Computed values

- AgCuGa2SeSTe2 (P1): PBEsol formation energy from the elements -0.33 eV per atom
- PtNiCu2 (P4/mmm): r2SCAN+rVV10 formation energy from the elements -0.06 eV per atom